Computed values

At the PET-MAD-S 1.6 (machine-learned potential) level, CsPbBiCl₆ [P312, #149] shows a bulk elastic modulus of 12 GPa.
At the PET-OMat-S (machine-learned potential) level, ZnCN2 [R-3m] shows a bulk elastic modulus of 100 GPa.
At the PBEsol level, Ca6SeS5 [P-62m] shows a bulk elastic modulus of 59 GPa.
At the SevenNet-l3i5 (machine-learned potential) level, Nb₃MoW₂Ru₃Ni₃ [P-1, #2] (remark: doubtful: it relaxed to a cell whose proportions differ from the given one's by over 8%) shows a bulk elastic modulus of 213 GPa.
At the PBEsol level, Mg3HgO4 [P4/nmm] shows a bulk elastic modulus of 143 GPa.
According to PBEsol, Y₂PdTe [R3m, #160] has a bulk elastic modulus of 69 GPa.
According to PET-MAD-S 1.6 (machine-learned potential), SrAu₂AgGe [Imm2, #44] has a bulk elastic modulus of 74 GPa.
According to rVV10, NbSn₃S₈ [P-3m1, #164] has a bulk elastic modulus of 37 GPa.